Relaxed structures from a DFT study of an O vacancy near the interface of Al2O3/SiO2 on Si(001)

They can include metastable forms and reference structures, such as a clean host or a free molecule. Learned potentials proposed many of the starting structures, and made any amorphous part.

A periodic cell (Al84H8O237Si236, charge +1, net moment 1 μB), relaxed in HSE06:
565
Lattice="10.8885 10.8885 0 -10.8885 10.8885 0 -0.3053 0.1939 35.7492" pbc="T T T"
O 5.46 10.946 0.009
Si -3.797 7.085 0.082
Si 1.018 6.574 0.309
Si 6.979 7.02 0.425
Si 9.137 9.278 0.412
Si -1.647 9.373 0.423
Si -1.091 15.292 0.355
Si 1.114 17.545 0.367
Si -1.042 4.243 0.533
Si -6.577 10.01 0.487
Si 6.573 12.04 0.5
Si 4.295 9.952 0.583
Si -4.281 12.092 0.573
Si 1.997 12.691 0.581
Si 3.596 14.468 0.56
Si -8.92 12.722 0.684
Si -7.298 14.462 0.666
Si -5.442 8.181 1.482
Si -2.738 5.497 1.58
Si 0.06 13.625 1.588
Si 2.651 5.466 1.67
Si -0.031 8.199 1.68
Si 5.406 8.207 1.703
Si 2.692 16.339 1.653
Si -2.703 16.361 1.722
Si -0.043 19.117 1.691
Si 0.133 2.737 1.838
Si -2.742 10.879 1.819
Si 8.123 10.87 1.797
Si 5.4 13.612 1.791
Si -5.481 13.614 1.87
Si -8.041 11.022 2.002
Si 2.818 11.038 2.01
Si -6.779 6.838 2.932
Si -4.077 4.153 3.003
Si 4.049 6.819 3.021
Si -1.309 12.294 3.014
Si -1.329 1.36 3.067
Si -1.394 6.827 3.051
Si -4.142 9.48 3.066
Si -9.539 9.57 3.075
Si 1.35 9.55 3.073
Si -4.066 15.016 3.089
Si 1.323 15.019 3.068
Si -1.353 17.734 3.108
Si 1.385 4.161 3.198
Si 6.763 9.531 3.152
Si 4.174 12.337 3.336
Si -6.719 12.317 3.372
Si -2.706 2.767 4.378
Si -5.442 5.503 4.372
Si -8.14 8.171 4.368
Si -2.742 8.177 4.429
Si 2.718 8.182 4.423
Si 0 10.93 4.422
Si -2.678 13.633 4.407
Si -5.45 16.383 4.422
Si -0.044 5.491 4.472
Si -5.382 10.843 4.543
Si -10.883 10.917 4.461
Si 2.702 13.713 4.498
Si -0.012 16.352 4.46
Si -2.725 19.08 4.47
Si 2.742 2.819 4.573
Si 5.487 10.888 4.575
Si -1.377 4.098 5.81
Si -4.092 6.825 5.787
Si 1.355 6.839 5.797
Si -6.81 9.51 5.818
Si 4.073 9.526 5.838
Si -1.371 9.563 5.771
Si -9.533 12.29 5.83
Si -4.004 12.257 5.804
Si 1.358 12.289 5.8
Si 6.873 12.297 5.812
Si -1.36 14.986 5.818
Si 4.096 15.063 5.799
Si -4.092 17.725 5.808
Si 1.393 17.712 5.766
Si -1.354 20.446 5.812
Si -6.764 15.05 5.864
Si 0.001 8.21 7.133
Si -5.389 13.628 7.138
Si 5.468 13.656 7.12
Si 0.029 19.074 7.128
Si 0 2.755 7.189
Si -2.735 5.474 7.153
Si 2.723 5.503 7.185
Si -5.436 8.168 7.181
Si 5.45 8.182 7.194
Si -8.161 10.91 7.151
Si -2.683 10.911 7.185
Si 2.716 10.924 7.156
Si 8.201 10.93 7.184
Si 0.015 13.635 7.184
Si -2.724 16.363 7.156
Si 2.736 16.388 7.175
Si -1.332 1.378 8.548
Si -4.096 4.125 8.504
Si 1.375 4.124 8.543
Si -6.808 6.839 8.55
Si -1.348 6.839 8.497
Si -9.509 9.537 8.499
Si -4.059 9.542 8.527
Si 1.367 9.548 8.5
Si 6.83 9.558 8.53
Si -6.772 12.275 8.481
Si -1.325 12.259 8.541
Si 4.11 12.289 8.478
Si -4.078 15.005 8.509
Si 1.387 15.01 8.537
Si -1.333 17.722 8.498
Si 4.074 6.845 8.552
Si -2.709 2.78 9.831
Si -2.695 13.664 9.833
Si -5.464 5.46 9.885
Si 0.015 5.512 9.893
Si -8.169 8.203 9.898
Si -2.679 8.187 9.893
Si 2.713 8.209 9.896
Si -10.854 10.87 9.87
Si -5.46 10.89 9.857
Si 0.032 10.873 9.88
Si 5.425 10.904 9.857
Si -8.101 13.648 9.861
Si 2.788 13.651 9.87
Si -5.462 16.346 9.875
Si 0.025 16.393 9.891
Si -2.672 19.081 9.882
Si -4.086 12.3 11.118
Si 6.798 12.307 11.128
Si -1.358 4.131 11.206
Si -4.086 6.82 11.198
Si -9.443 12.226 11.151
Si 1.447 12.226 11.158
Si -1.348 15.017 11.206
Si -4.083 17.712 11.185
Si 1.372 6.87 11.294
Si -6.811 9.536 11.265
Si -1.276 9.501 11.286
Si 4.076 9.542 11.261
Si -6.807 15.03 11.295
Si 4.082 15.031 11.304
Si 1.377 17.755 11.295
Si -1.275 20.392 11.28
Si 0.108 2.741 12.416
Si -2.7 10.968 12.42
Si 8.189 10.969 12.42
Si 0.11 13.629 12.421
Si -5.388 13.624 12.546
Si -2.756 5.476 12.569
Si -5.439 8.141 12.588
Si 5.452 8.145 12.578
Si -8.173 10.9 12.625
Si 2.716 10.896 12.631
Si 5.501 13.631 12.561
Si -2.751 16.369 12.557
Si 2.705 5.524 12.692
Si 2.707 16.411 12.7
Si 0.072 8.168 12.783
Si 0.069 19.058 12.775
Si -1.292 1.431 13.7
Si -4.048 9.624 13.745
Si 6.844 9.621 13.746
Si -1.292 12.318 13.699
Si 1.274 4.083 13.936
Si -6.782 12.302 13.875
Si 4.105 12.299 13.879
Si -4.031 14.95 13.941
Si 1.271 14.972 13.939
Si -4.033 4.064 13.968
Si -1.405 6.719 14.023
Si -1.407 17.612 14.02
Si -6.739 6.827 14.107
Si 4.148 6.831 14.095
Si -9.441 9.608 14.178
Si 1.453 9.603 14.192
Si -2.233 3.046 15.087
Si -2.526 8.505 15.081
Si -5.497 10.813 15.114
Si 5.396 10.815 15.113
Si -2.236 13.939 15.075
Si -2.523 19.395 15.091
Si -0.567 4.848 15.219
Si -0.335 10.814 15.216
Si 10.555 10.818 15.217
Si -7.974 13.845 15.173
Si 2.905 13.838 15.172
Si -0.571 15.74 15.214
Si -5.64 15.987 15.306
Si 5.241 15.984 15.337
Si -7.698 8.538 15.447
O -1.298 9.517 15.367
O -1.302 20.414 15.378
Si 3.203 8.533 15.465
O -6.521 9.639 15.608
O 4.377 9.639 15.61
O -6.868 14.963 15.594
O 4.008 14.957 15.591
H -4.848 11.42 16.301
H 6.051 11.421 16.298
O -2.611 13.103 16.457
O 8.287 13.094 16.468
H -0.175 5.162 16.621
O 7.7 8.339 16.584
O -3.198 8.352 16.572
O -8.552 13.264 16.585
O 2.327 13.259 16.584
H -0.186 16.053 16.619
O -0.445 0.654 16.686
O -0.463 11.532 16.686
O -5.099 5.338 16.848
O -5.05 16.258 16.794
O -7.95 8.158 17.04
O 2.978 8.153 17.066
Si -1.711 12.218 17.486
Si 9.194 12.212 17.495
O -3.01 6.242 18.027
Si -2.814 7.822 18.02
Si -2.796 18.713 18.037
O -2.991 17.131 18.06
O -7.027 10.386 18.247
Si -8.295 13.268 18.167
Si 2.605 13.265 18.162
Si -4.374 16.302 18.242
Si -4.372 5.4 18.271
O 3.889 10.391 18.251
O -2.581 11.173 18.339
O 8.342 11.151 18.348
Si -7.611 8.888 18.441
O -1.072 2.424 18.505
Si 3.298 8.9 18.464
O -6.726 12.884 18.532
O 4.181 12.89 18.507
O -1.062 13.315 18.483
O -1.315 8.05 18.589
O -1.301 18.973 18.602
O 2.327 3.83 18.861
O -9.242 12.177 18.879
O 1.663 12.174 18.88
O 2.346 14.711 18.866
O -3.963 14.895 18.921
O -3.896 4.015 18.954
O -3.813 8.631 19.132
O 7.096 8.641 19.152
O -9.025 9.04 19.241
O 1.87 9.053 19.241
O 5.654 6.15 19.347
Si -6.548 11.483 19.31
Si 4.373 11.5 19.302
O -5.197 6.118 19.416
O -6.671 8.24 19.537
O 4.222 8.284 19.597
Al -3.295 10.352 19.668
Al 7.632 10.353 19.69
O -5.048 11.109 19.896
O 5.878 11.138 19.885
Al 5.761 7.694 20.046
Si -0.933 13.594 20.038
Si -0.935 2.699 20.06
Al -5.139 7.694 20.054
Si -1.215 8.016 20.215
Si -1.191 18.903 20.228
O 0.098 3.898 20.275
Si 1.71 4.025 20.349
O 0.113 14.782 20.262
Si 1.725 14.909 20.351
Si -3.823 14.672 20.514
Si -3.79 3.809 20.553
O -1.747 9.535 20.569
O 9.188 9.531 20.636
Al -9.337 11.909 20.572
Al 1.565 11.92 20.573
O -7.387 11.591 20.745
O 3.54 11.622 20.734
O -2.35 13.974 20.704
O -0.328 1.316 20.803
O -2.336 3.075 20.762
Si 1.559 8.819 20.776
O -0.336 12.207 20.787
O -1.932 17.654 20.83
Si 1.571 19.668 20.776
O -1.93 6.776 20.867
O 0.249 7.947 20.851
O 0.275 18.773 20.853
O 2.104 5.422 20.959
O -4.982 13.688 21.004
O 5.919 13.722 21.009
O 2.144 16.298 20.963
O 2.148 2.663 21.245
O -3.08 11.349 21.284
O 7.828 11.341 21.299
O 2.152 13.547 21.259
Al -4.635 12.066 21.411
Al 6.287 12.097 21.396
O -9.49 10.272 21.501
O 1.448 10.305 21.51
O -3.695 5.04 21.633
Al -1.394 10.952 21.585
O -3.741 15.929 21.562
O 6.134 7.853 21.749
Al 9.518 10.971 21.652
O -4.808 7.911 21.753
O 2.533 19.039 21.936
O 2.481 8.164 21.957
Al -2.09 16.478 22.085
Al -2.049 5.625 22.154
Al 2.814 6.409 22.151
Al -7.323 12.809 22.226
Al 3.606 12.819 22.208
Al 2.864 17.273 22.162
O 4.436 5.882 22.441
O 4.484 16.721 22.485
O -5.722 12.042 22.789
O 5.209 12.085 22.775
O -1.047 15.376 22.84
O -0.968 4.562 22.922
Al -4.66 16.913 22.918
Al -4.617 5.989 23.002
Al -8.512 9.916 23.058
Al 2.427 9.86 23.074
Al -5.294 8.628 23.226
Al 5.675 8.655 23.196
O -0.81 10.769 23.154
O 10.047 10.918 23.256
O 4.147 9.518 23.377
O -8.251 11.7 23.391
O 2.744 11.66 23.423
O -2.784 6.458 23.54
O -6.815 9.528 23.502
O 3.39 14.05 23.525
O -7.529 14.057 23.526
O -2.803 17.354 23.453
O 2.362 5.851 23.789
O 2.369 16.713 23.78
Al 3.98 4.804 23.874
O -5.079 15.488 23.942
Al 4.022 15.665 23.921
O 6.443 10.057 24.048
O -4.464 9.99 24.068
Al 4.883 10.989 24.089
O 0.57 13.291 24.12
O 5.876 15.476 24.051
Al -5.949 10.989 24.168
O 0.555 2.464 24.298
O -5.063 7.285 24.289
O 5.861 7.315 24.26
Al -0.611 11.964 24.348
Al -0.731 14.543 24.276
Al -0.695 3.768 24.392
O -0.08 18.413 24.38
Al -0.64 1.151 24.525
O -0.061 7.507 24.528
Al -8.633 13.069 24.528
Al 2.26 13.058 24.487
O -9.189 9.422 24.627
Al -1.822 18.168 24.616
O 1.827 9.342 24.685
Al -1.818 7.194 24.782
O -1.853 13.12 24.765
Al 1.054 17.133 24.82
O -1.85 2.39 24.888
Al 1.139 6.283 24.926
O -1.969 19.896 24.932
O -1.984 8.933 24.997
Al -0.052 9.219 25.224
Al -0.083 20.114 25.232
O 0.016 15.753 25.332
Al 7.458 9.78 25.45
O 0.027 4.98 25.47
Al -3.508 9.591 25.498
O 0.006 10.988 25.598
Al -5.019 15.062 25.63
O 4.08 4.64 25.676
Al -7.736 9.352 25.703
O 4.243 10.91 25.743
O 4.105 15.578 25.72
Al 3.227 9.355 25.842
O -6.71 10.888 25.761
O -11.003 10.996 25.791
Al 5.947 15.207 25.778
O -7.119 7.729 25.948
O -5.13 13.126 25.893
O -3.293 14.73 25.887
Al -5.46 7.216 26.005
Al 5.62 7.265 25.99
Al -3.234 12.947 26.043
O 5.822 13.283 26.038
O 3.972 7.785 26.102
Al 7.685 13.184 26.116
O -3.197 4.076 26.199
O -8.23 12.99 26.241
O 2.715 13.047 26.192
O -3.135 11.094 26.259
O 7.795 11.271 26.298
O -1.902 17.589 26.299
O -1.993 6.792 26.52
O 1.439 17.404 26.528
O 1.682 6.494 26.61
O -4.615 8.681 26.605
O 6.537 8.735 26.585
O -4.504 16.686 26.592
Al -2.804 16.141 26.746
O -4.608 5.873 26.762
Al -6.558 12.554 26.82
Al 4.36 12.568 26.822
O -0.104 9.117 27.047
O -0.162 19.802 27.039
Al 0.227 16.115 27.126
Al 3.357 4.622 27.256
Al 0.371 5.335 27.256
Al -2.865 5.439 27.293
O -8.412 9.147 27.348
Al 0.155 11.039 27.341
Al 3.335 15.515 27.268
O -0.03 12.955 27.389
O 2.639 9.134 27.516
Al -10.743 10.804 27.526
O -1.434 15.317 27.534
O 1.668 4.126 27.593
O 1.631 15.084 27.572
Al 2.597 18.268 27.559
Al 2.834 7.343 27.717
Al -1.235 7.963 27.741
Al -1.231 18.569 27.729
O -1.177 4.536 27.848
O -2.788 12.829 27.826
Al 1.661 13.301 27.817
O -0.123 1.97 27.928
Al 1.627 2.315 27.909
O 8.047 13.105 27.921
Al -2.738 10.986 28.016
Al 8.118 11.399 28.042
O 1.734 11.486 28.001
O -6.67 14.115 27.966
O 4.116 14.095 28.048
O 3.855 17.027 27.994
O 4.027 6.017 28.097
O -9.15 11.373 28.065
O -2.659 8.973 28.197
Al -1.358 13.716 28.225
Al -4.456 8.801 28.401
Al 6.726 8.823 28.361
O 4.373 11.4 28.412
O -6.534 11.565 28.421
O -0.239 6.647 28.477
Al -7.841 10.302 28.502
O -0.326 17.221 28.479
Al -1.405 2.948 28.564
Al 2.877 10.409 28.629
O 9.563 10.554 28.573
O -2.644 19.006 28.61
O -1.063 10.982 28.675
O 6.755 10.688 28.844
O -6.242 9.052 28.872
O -4.188 10.732 28.965
O 5.16 8.46 29.054
O -2.745 5.874 29.253
O -4.821 7.188 29.378
O 2.457 7.109 29.526
O 2.351 18.145 29.48
Al -0.945 5.364 29.669
Al -6.725 6.701 29.683
Si 5.496 11.452 29.68
Si -5.402 11.551 29.698
O -8.592 13.506 29.714
O 2.192 13.598 29.689
Al -6.829 14.043 29.722
Al 3.998 14.083 29.845
O -0.958 14.165 29.841
Al 4.37 6.426 29.868
Al -0.749 16.187 29.931
O -1.633 3.719 30.144
O -4.796 16.91 30.137
O 3.124 9.692 30.203
O -8.019 9.905 30.241
Si 9.743 10.668 30.244
O 5.317 12.944 30.208
O -5.485 13.047 30.225
O 0.817 4.752 30.268
Si -0.709 10.684 30.273
Si -3.71 6.567 30.396
O 8.875 11.997 30.42
O 4.194 15.884 30.421
Si 4.6 8.973 30.52
O -0.974 9.115 30.482
Si -6.542 9.225 30.511
O -10.483 10.734 30.461
O 0.852 10.88 30.483
O 0.909 15.808 30.541
O -2.369 16.08 30.484
O 3.926 4.75 30.57
Al 1.329 6.624 30.808
Si 1.351 3.315 30.927
O 5.389 10.353 30.876
O -5.682 10.519 30.942
O -0.444 17.872 30.933
O -0.557 6.606 31.016
Si 1.434 14.309 31.015
Al 1.395 17.764 30.954
O -1.647 11.65 31.089
Si -3.565 16.885 31.102
O -1.709 20.31 31.058
O -6.495 7.8 31.159
O -2.941 7.754 31.173
O 4.443 7.642 31.321
Al -1.52 2.491 31.398
Al -1.246 13.309 31.39
O 0.199 2.425 31.521
Si -1.382 7.937 31.489
Al 1.923 9.986 31.481
Al -9.233 10.189 31.469
O -4.202 5.692 31.664
O -3.03 18.294 31.689
Si -1.524 18.847 31.709
O 0.395 13.553 31.937
O 2.876 14.441 31.855
O 1.298 8.384 31.973
Si 3.524 15.939 31.994
O 2.462 3.469 32.13
Si 3.244 4.875 32.1
O 1.337 19.402 32.079
O 2.217 6.05 32.174
O 2.437 17.053 32.154
O -2.557 13.78 32.422
O -8.498 11.18 32.641
O 2.701 10.911 32.685
O -3.827 16.12 32.665
O -2.495 2.473 32.762
O -1.027 8.165 33.045
O 4.648 16.043 33.107
O 4.42 5.075 33.166
Si -4.687 5.556 33.242
O -0.95 18.945 33.226
Si 0.541 8.401 33.454
Si -3.051 14.744 33.53
Si 0.585 19.346 33.569
O -3.938 4.331 33.903
O 0.693 9.927 33.946
Si -5.067 16.116 33.857
Si -3.039 3.02 34.132
Si 2.079 10.783 34.15
O 0.62 20.875 34.073
Si -8.937 10.946 34.155
O -4.528 6.781 34.301
O -4.465 14.684 34.365
O 1.082 7.391 34.575
O -1.921 15.095 34.589
O 1.249 18.367 34.654
O 1.675 12.186 34.829
O -7.825 10.031 34.914
H 9.305 10.157 34.947
O -9.363 12.303 34.905
O 6.947 12.816 34.897
H 3.666 14.905 34.899
O -4.912 17.34 34.856
O 3.04 9.822 35.044
H -1.402 10.305 35.018
H -7.252 14.857 34.994
O -1.805 3.487 35.054
O 7.751 8.321 35.642
O -3.002 8.45 35.567
O -0.35 5.587 35.679
O -5.691 11.213 35.734
O -0.296 16.612 35.722
